Simulation summary

We ran r²SCAN on Nb substituting for Hf neighboring Si substituting for Hf in baddeleyite-type hafnium oxide (M_tot = 1 μ_B at q = +2, M_tot = 0 μ_B at q = +1) (remark: the same atoms are lower as another defect; one charge would lose its carrier to a band; such values missed their lab check) and found that its effective mode energy in charge state +2, one-dimensional +2/+1 configuration coordinate is 25 meV, its Franck–Condon shift dFC in charge state +1, from the geometry of charge state +2 is 1.22 eV, its Huang–Rhys factor in charge state +1, starting from the geometry of charge state +2 is 34, its effective mode energy in charge state +1, one-dimensional +2/+1 configuration coordinate is 31 meV and its PL band width W(0 K) for electron capture by the +2 state is 0.57 eV.